According to HSE06+D3(BJ), Ga4TeSe2S (P3m1, #156) has a computed widest gap near the Fermi level of 1.147 eV and a computed gap between filled and empty levels of 1.147 eV.
At the PBE+D3(BJ) level, the (100) surface of MgZn2O3 (C2/m) (13.4 Å film) shows an electron affinity of 4.0 eV.
According to PET-OMat-S (machine-learned potential), CsK3Li2La2Cl12 (P-4m2, #115) has a formation energy of -2.3 eV/atom.
At the PBE+D3 level, InAl2GaO6 (R3, #146) (remark: doubtful: it includes the strain energy of another functional's geometry) shows a formation energy of -2.5 eV/atom.